Q: What does DFT (r2SCAN) give for YPt$_2$Zn$_4$ (P4$_2$/mnm)?
A: The colour CIELAB (L*) is 81, the colour CIELAB (a*) is 3, the colour CIELAB (b*) is 12 and the colour CIELAB (C*) is 12.

Q: What does r²SCAN+rVV10 give for SrLa$_2$GaN (P4/mmm)?
A: The colour CIELAB (L*) is 75, the colour CIELAB (a*) is 1, the colour CIELAB (b*) is 4 and the colour CIELAB (C*) is 4.

Task: estimate the r²SCAN+rVV10 result for Ca$_6$Bi$_2$NS (Fm$\bar{3}$m).
Answer: colour CIELAB (L*) 60, colour CIELAB (a*) -2, colour CIELAB (b*) -14 and colour CIELAB (C*) 14

Q: What does DFT (r2SCAN) give for Mg$_3$TiPt$_4$ (Pmma)?
A: The colour CIELAB (L*) is 82, the colour CIELAB (a*) is -2, the colour CIELAB (b*) is 0.00 and the colour CIELAB (C*) is 2.